Calculated properties

With r²SCAN+rVV10, we obtain for SnCdAg$_{2}$S$_{4}$ (#31) a vibrational contribution to the free energy at 50 K of 30 meV per atom, a vibrational contribution to the free energy at 100 K of 23 meV per atom, a vibrational contribution to the free energy at 200 K of -1 meV per atom, a vibrational contribution to the free energy at 298 K of -36 meV per atom, a vibrational contribution to the free energy at 600 K of -185 meV per atom and a vibrational contribution to the free energy at 1000 K of -443 meV per atom.

Calculations on calcium magnesium orthosilicate olivine with r²SCAN yield a mean on-site interatomic force constant (IFC) for Ca of 152 N/m, a mean on-site interatomic force constant (IFC) for Mg of 163 N/m, a mean on-site interatomic force constant (IFC) for Si of 746 N/m and a mean on-site interatomic force constant (IFC) for O of 280 N/m.

Calculations on CuSc5S8 (F-43m) (at 300 K) with r²SCAN yield a frequency below which phonons contribute 50% of κ$_{L}$ of 44 cm⁻¹ and a frequency below which phonons contribute 90% of κ$_{L}$ of 131 cm⁻¹.

Calculations on magnesium monoxide (#225) (at 600 kelvin) with r²SCAN yield a median free path of the heat carriers of 16 nm, a κ-weighted median phonon speed of 5.8 km/s and a median τ$_{ph}$ (heat carriers) of 2.3 ps.

Calculations on Tb3FeGaS7 (P63) with r²SCAN and HSE06 yield a maximum e$_{33}$ over all directions of 1.04 C m⁻², a maximum longitudinal piezoelectric strain coefficient of 13.5 pC/N, a largest shear piezoelectric strain coefficient of 14.5 pC/N, a magnitude of d$_{h}$ of 4.8 pC/N, a longitudinal g$_{max}$ of 86.0 mV m/N and a maximum piezoelectric coupling k² for the thickness mode of 6.6 %.

Calculations on Zn$_{4}$P$_{6}$N$_{12}$S (#217) with r²SCAN yield a frequency of the strongest Raman-active phonon of 740 cm⁻¹, a Raman peak area percent (strongest line) of 61, a Raman scattering efficiency S of the strongest mode of 84 ×10⁻⁹ per cm per sr, a total Raman scattering efficiency of 140 ×10⁻⁹ per cm per sr and an isotropic average of the electronic dielectric tensor of 4.22.

With r²SCAN, we obtain for Zr2RuPdSb2 (I-42d) (remark: without LO-TO splitting) a top zone-centre optical mode of 223 cm⁻¹.

Calculations on MnZnSi$_{2}$O$_{6}$ (#15) (at 300 kelvin) with r²SCAN+U yield a lattice thermal conductivity of 5.1 W/m-K, a k$_{L}$ (no isotope scattering) of 5.1 W/m-K, a lattice contribution to the thermal conductivity with 100 nm grains of 3.8 W/m-K, a lattice heat diffusivity of 2.1 mm²/s, a constant-volume heat capacity of 2.43 MJ/(m³ K) and an anharmonic phonon line width in % of frequency (heat-capacity-weighted average) of 2.3.

Calculations on lanthanum monosilicate (#14) (at 600 kelvin) with r²SCAN yield a frequency below which phonons contribute 50% of κ$_{L}$ of 50 cm⁻¹ and a frequency below which phonons contribute 90% of κ$_{L}$ of 195 cm⁻¹.

With r²SCAN, we obtain for SrZrSi2O7 (C2) (remark: signs depend on the cell's orientation) a d$_{34}$ of -8.7 pC/N and a d$_{36}$ of 0.1 pC/N.

Calculations on hexagonal lithium zinc antimonide (#186) with r²SCAN yield a frequency of the strongest Raman-active phonon of 216 cm⁻¹, a Raman peak area percent (strongest line) of 47, a Raman scattering efficiency S of the strongest mode of 2900 ×10⁻⁹ per cm per sr, a total Raman scattering efficiency of 6200 ×10⁻⁹ per cm per sr and an isotropic average of the electronic dielectric tensor of 14.43.

With r²SCAN, we obtain for CaFeAsF (P4/nmm) (at 300 K) a lattice thermal conductivity of 7.1 W/m-K, a k$_{L}$ (no isotope scattering) of 7.1 W/m-K, a lattice contribution to the thermal conductivity with 100 nm grains of 5.0 W/m-K, a lattice heat diffusivity of 3.1 mm²/s, a constant-volume heat capacity of 2.31 MJ/(m³ K) and an anharmonic phonon line width in % of frequency (heat-capacity-weighted average) of 1.1.

Calculations on AlSiP (P3m1) (at 600 K) with r²SCAN yield a median free path of the heat carriers of 85 nm, a κ-weighted median phonon speed of 4.4 km/s and a median τ$_{ph}$ (heat carriers) of 19 ps.

Calculations on FeNiZnF$_{6}$ (#102) with r²SCAN+U yield a mean on-site interatomic force constant (IFC) for Zn of 174 N/m, a mean on-site interatomic force constant (IFC) for Ni of 230 N/m, a mean on-site interatomic force constant (IFC) for Fe of 195 N/m and a mean on-site interatomic force constant (IFC) for F of 116 N/m.

With r²SCAN+U, we obtain for triclinic nickel(II) metavanadate (at 600 kelvin) a κ$_{L}$ along a in a single 100 nm grain of 2.9 W/m-K, a κ$_{L}$ along b in a single 100 nm grain of 2.6 W/m-K and a c-axis lattice thermal conductivity of a single 100 nm grain of 2.9 W/m-K.

Calculations on InGdBa$_{2}$Se$_{5}$ (#36) (at 300 kelvin) with r²SCAN+rVV10 yield a median phonon group velocity (heat-carrying modes, minimum-κ direction) of 1.2 km/s and a median relaxation time of heat-carrying phonons along the lowest-κ direction of 22 ps.

With PBEsol+SOC, we obtain for IrNb (#123) a superconducting Tc (mu* = 0.10) of 7.4 K and a superconducting Tc (mu* = 0.16) of 4.6 K.

With r²SCAN, we obtain for SmBi2O4I (P4/mmm) a high-frequency dielectric constant of 6.01, an ionic permittivity of 21.7, a refractive index (RI) of 2.45, a refractive index anisotropy (Δn) of 0.208, a reflectance R (hν < E$_{g}$) of 0.177 and an electronic polarisability of 22.7 Å³ per formula unit.

With r²SCAN+SOC, we obtain for free carriers (electrons) in GeTe$_{2}$O$_{6}$ (#14) a thermoelectric power at 300 K and a carrier density of 1e+18 cm⁻³ of -689 μV/K, a thermoelectric power at 300 K and a carrier density of 1e+19 cm⁻³ of -491 μV/K, a thermoelectric power at 300 K and a carrier density of 1e+20 cm⁻³ of -297 μV/K and a thermoelectric power at 300 K and a carrier density of 1e+21 cm⁻³ of -111 μV/K.

With r²SCAN+rVV10, we obtain for olivine-type Ca$_{2}$SiSe$_{4}$ (at 600 kelvin) a lattice thermal conductivity of 1.2 W/m-K, a k$_{L}$ (no isotope scattering) of 1.2 W/m-K, a lattice contribution to the thermal conductivity with 100 nm grains of 1.0 W/m-K, a lattice heat diffusivity of 0.85 mm²/s, a constant-volume heat capacity of 1.45 MJ/(m³ K) and an anharmonic phonon line width in % of frequency (heat-capacity-weighted average) of 3.8.

Calculations on BaAlF5 (P212121) with r²SCAN yield a shortest Al–F distance of 1.77 Å and a shortest Ba–F distance of 2.64 Å.

Calculations on Sb$_{2}$Te$_{2}$S (#166) with r²SCAN+SOC (remark: The undoped crystal's own electrons and holes change the coefficient by 10 μV/K or more up to 10¹⁸ per cm³ at 300 K, up to 10¹⁹ at 600 K and up to 10¹⁹ at 900 K, and the second set's often at heavier doping and lower temperature too. Those values hang on the gap, and on giving electrons and holes the same relaxation time. r2SCAN usually makes a gap too narrow. HSE06 gives these bands a gap of 0.15 eV) yield an intrinsic charge-carrier density (n$_{i}$, 300 K) of 1.4e+17 per cm³, an intrinsic charge-carrier density (n$_{i}$, 600 K) of 1.4e+18 per cm³ and an intrinsic charge-carrier density (n$_{i}$, 900 K) of 6.6e+18 per cm³.

Calculations on Al$_{2}$Rb$_{2}$Si$_{3}$O$_{10}$ (#43) with r²SCAN (remark: signs depend on the cell's orientation) yield a piezoelectric stress constant (e$_{15}$) of 0.23 C m⁻², a piezoelectric stress constant (e$_{24}$) of -0.14 C m⁻², a piezoelectric stress constant (e$_{31}$) of 0.07 C m⁻², a piezoelectric stress constant (e$_{32}$) of 0.15 C m⁻² and a piezoelectric stress constant (e$_{33}$) of 0.61 C m⁻².

Calculations on hole transport in scheelite-type calcium molybdenum oxide (#88) with r²SCAN+SOC yield a maximum PF/τ at 300 K of 21 ×10¹⁰ W/(m K² s), a maximum PF/τ at 600 K of 32 ×10¹⁰ W/(m K² s) and a maximum PF/τ at 900 K of 34 ×10¹⁰ W/(m K² s).

Calculations on S4I2O15 (P1) with r²SCAN+rVV10 yield an average phonon frequency of the S atoms of 648 cm⁻¹, an average phonon frequency of the I atoms of 136 cm⁻¹ and an average phonon frequency of the O atoms of 498 cm⁻¹.

With r²SCAN, we obtain for Ag$_{5}$BS$_{4}$ (#59) (at 300 kelvin) a force from third-order IFCs as % of that from second-order IFCs at classical thermal displacements of 22, a percent of heat-carrying phonon scattering due to four-phonon processes of 20 and a percentage contribution of tunneling to thermal conductivity of 40.

With r²SCAN+SOC, we obtain for hole transport in SnF$_{3}$ (#225) a thermoelectric power at 900 K and a carrier density of 1e+18 cm⁻³ of 777 μV/K, a thermoelectric power at 900 K and a carrier density of 1e+19 cm⁻³ of 578 μV/K, a thermoelectric power at 900 K and a carrier density of 1e+20 cm⁻³ of 380 μV/K and a thermoelectric power at 900 K and a carrier density of 1e+21 cm⁻³ of 178 μV/K.

With r²SCAN, we obtain for barium indium oxide (#121) a second-order elastic constant C$_{11}$ of 154 GPa, a second-order elastic constant C$_{12}$ of 59.2 GPa, a second-order elastic constant C$_{13}$ of 84.5 GPa, a second-order elastic constant C$_{33}$ of 117 GPa, a second-order elastic constant C$_{44}$ of 39.0 GPa and a second-order elastic constant C$_{66}$ of 35.6 GPa.

Calculations on Ni$_{2}$Li$_{3}$SbO$_{6}$ (#12) with r²SCAN+U yield a shortest Sb–O distance of 1.99 Å, a shortest Ni–O distance of 2.08 Å and a shortest Li–O distance of 2.13 Å.

Calculations on hole transport in ordered ZnTe$_{0.75}$Se$_{0.25}$ (#215) with r²SCAN+SOC yield a (PF/τ)_max (900 K, abs(S) ≥ 100 μV/K) of 35 ×10¹⁰ W/(m K² s).

Calculations on RhY$_{2}$SbO$_{7}$ (#74) (at 300 kelvin) with r²SCAN yield a median free path of the heat carriers of 73 nm, a κ-weighted median phonon speed of 3.8 km/s and a median τ$_{ph}$ (heat carriers) of 17 ps.

With r²SCAN, we obtain for Ca$_{2}$GeB$_{2}$O$_{7}$ (#113) (remark: signs depend on the cell's orientation) a piezoelectric stress constant (e$_{14}$) of -0.06 C m⁻² and a piezoelectric stress constant (e$_{36}$) of -0.03 C m⁻².